Simulation summary

Q: What does PET-OMAD-S (machine-learned potential) give for InBNP [R3m] (at 15 GPa)?
A: The lowest q = 0 optical phonon frequency ν_opt (minus sign if imaginary) is 126.8 1/cm, the κl,avg (300 K) is 92.42 W m-1 K-1, the κ_lat ⊥ c at 300 K is 106.6 W m-1 K-1, the κL,c(300 K) is 64.11 W m-1 K-1 and the lattice thermal conductivity (κxx + κyy + κzz)/3 at 300 K with one isotope per element is 94.35 W m-1 K-1.

Task: estimate the PET-OMat-S (machine-learned potential) result for TaNi5 [Cmmm] (-2.25% biaxial strain in the (001) plane).
Answer: lowest q = 0 optical phonon frequency ν_opt (minus sign if imaginary) 143.6 1/cm